Q: What does DFT-r2SCAN give for Mn4LiCo7Si4 (#227) (far pair)?
A: The shortest Li···Li pair distance d_min is 4.853 Å.